{"formula": "monoclinic HgZn₃Te₃S", "sg": "Cm", "xc": "DSH", "calculated energy band gap [eV]": 1.36}
{"formula": "rhombohedral CsKF₂", "sg": "R3̄m", "case": "lattice fixed to that of RbKF₂", "xc": "DFT (PBEsol)", "calculated energy band gap [eV]": 6.04}
{"formula": "orthorhombic AgCu₂Bi", "sg": "Pmmn", "case": "lattice fixed to that of InCu₂Bi", "xc": "N12", "calculated energy band gap [eV]": 0.00}
{"formula": "hexagonal CoB", "sg": "P6₃/mmc", "case": "lattice fixed to that of PtB", "xc": "revTPSS", "calculated energy band gap [eV]": 0.00, "experiment": "unstrained CoB (Pnma): band gap 0 eV (a metal, no gap)"}
{"formula": "hexagonal CrS", "sg": "P6₃/mmc", "case": "lattice fixed to that of CrSe", "xc": "PBEsol+DMFT", "calculated energy band gap [eV]": 0.00}
{"formula": "Ti5TaN6", "sg": "P-3m1", "xc": "HISS", "calculated energy band gap [eV]": 0.00}
{"formula": "tetragonal YAu₂Si₂", "sg": "I4/mmm", "case": "[110]–[001] shear strain: +6.75%", "xc": "DFT (r2SCAN)", "calculated energy band gap [eV]": 0.00}
{"formula": "hexagonal Zr₄AsC₂S", "sg": "P6̄m2", "xc": "hybrid DFT (HSE06)", "calculated energy band gap [eV]": 0.00}
{"formula": "Heusler ScPd2Sn", "sg": "Fm-3m", "case": "+3% uniaxial strain along [001]", "xc": "HSE03", "calculated energy band gap [eV]": 0.00, "experiment": "unstrained ScPd2Sn (BiF3 type, Fm-3m): band gap 0 eV (a metal, no gap)"}
{"formula": "tetragonal ZnHfN₂", "sg": "I4̄2d", "xc": "QSGW", "calculated energy band gap [eV]": 3.85}
{"formula": "Hf2TiTe6", "sg": "P-3m1", "case": "-1% biaxial strain in the (0001) plane", "xc": "HSE06+D3(BJ)", "calculated energy band gap [eV]": 0.00}
{"formula": "monoclinic Zn₂HfO₄", "sg": "C2/m", "xc": "DD-RSH-CAM", "calculated energy band gap [eV]": 6.18}